At the r²SCAN+SOC level, the (001) surface of ZrMoGe [Pnma] (t_film = 16.6 Å) shows a density of states within about 0.2 eV of the Fermi level of 0.546 states/eV per atom. At the r²SCAN level, a neutral Ti vacancy in TiNb5C3 [R3] (36-atom cell) shows a mean outward shift of the defect site's first shell of neighbours of 0.075 Å and a largest shift of a host atom of 0.076 Å. At the PBEsol+D3 level, the point defect O_S in BaAl2S2Se2 [Cccm] (1 of 8 replaced) (remark: doubtful: it includes the strain energy of another functional's geometry) shows a substitution energy of -1.83 eV. At the LDA level, the point defect Se_Br in CsScCdBr6 [P312] (1 of 18 replaced) shows a net spin moment of the cell of 1 μB and a largest spin moment on one atom of 0.891 μB. According to HSE06, the (100) surface of CaNiAgGe [P4/nmm] (5.9 Å film) (remark: doubtful: it includes the strain energy of another functional's geometry) has a surface energy of 0.74 J/m2. According to HSE06, the (110) surface of Sc2NiAl [P4/mmm] (11.3 Å film) (remark: doubtful: it includes the strain energy of another functional's geometry) has a surface energy of 1.45 J/m2. According to r²SCAN, the (100) surface of Ga3Al2As2Sb3 [I-4m2] (t_film = 8.4 Å) (remark: doubtful: the cells may differ in a second way, such as a distortion that only some of them made, so their differences needn't come from the stated change) has a surface energy of 0.63 J/m2. At the LDA level, the point defect Li_Nb in NbO [Pm-3m] (16.7% Li substitution) shows a density of states within about 0.4 eV of the Fermi level of 0.394 states/eV per atom. At the PBEsol+DMFT level, CoPt2Ni [P4/mmm] shows a largest lasting moment of a d shell in the paramagnet of 1.362 μB, a largest instantaneous moment of a d shell of 1.822 μB and a mass enhancement of the quasiparticles of 2.546. According to PBEsol, the neutral point defect V_Mg (14-fold site) in CaMg6Cu6 [P6/mmm] (39-atom supercell) has a density of states within about 0.4 eV of the Fermi level of 0.419 states/eV per atom. At the r²SCAN+SOC level, the (100) surface of ScBiS3 [P21/m] (t_film = 6.1 Å) (remark: doubtful: it includes the strain energy of another functional's geometry) shows a surface energy of 0.38 J/m2. At the PBEsol level, Fe2PtPd [P4/mmm] shows a bulk modulus of 216 GPa.